Calculated properties

Calculations on RbZnI3 (Cmc21) with DFT-LDA (remark: doubtful: it relaxed to a cell whose proportions differ from the given one's by over 8%) yield a direction-averaged hole mass m$_h$ (harmonic mean) of 0.765 m0 and a frequency of the highest optical mode at Γ in the computed cell of 205.0 1/cm.
With MS1, we obtain for LaAlSi (No. 187) a cell volume per atom of 22.9 Å3/atom.